First-principles data

compound  space group  case  functional  result
Ba2ScSbO6  Fm-3m  (210) surface  DFT (r2SCAN)  surface energy 1.40 J/m2
cubic LiNbCoIn  #216  -  DFT (r2SCAN)  volume 14.4 Å³/atom